Calculated properties

When Ti$_2$CSi [Pmn2$_1$, No. 31] is calculated with PW91 (remark: doubtful: it includes the strain energy of another functional's geometry), the ΔE$_f$ is -0.53 eV atom⁻¹.
We ran revPBE on PdAl$_2$O$_4$ [Fd$\bar{3}$m, No. 227] (remark: doubtful: it includes the strain energy of another functional's geometry) and found that its ΔE$_f$ is -1.76 eV atom⁻¹.
When B$_2$NP [P3m1, No. 156] is calculated with PET-OMat-S (machine-learned potential), the ΔE$_f$ is -0.28 eV atom⁻¹.
When Ru$_2$Fe$_2$PdNi$_3$ [P4mm, No. 99] is calculated with GGA-PBE, the ΔE$_f$ is 0.10 eV atom⁻¹.
When SrCaZr2O6 [I-42m] is calculated with MACE-MPA-0 (machine-learned potential), the ΔE$_f$ is -3.37 eV atom⁻¹.
We ran rSCAN on InVC$_2$ [R3m, No. 160] (remark: doubtful: it includes the strain energy of another functional's geometry) and found that its ΔE$_f$ is 0.50 eV atom⁻¹.
When NaP$_2$BiSe$_6$ [P2$_1$, No. 4] is calculated with optB88-vdW (remark: doubtful: it includes the strain energy of another functional's geometry), the ΔE$_f$ is -0.37 eV atom⁻¹.
When Ag3PO4 [P-43n] is calculated with GGA-PBE, the ΔE$_f$ is -1.07 eV atom⁻¹. Experimentally, it has a formation enthalpy of -1005 kJ/mol (298 K).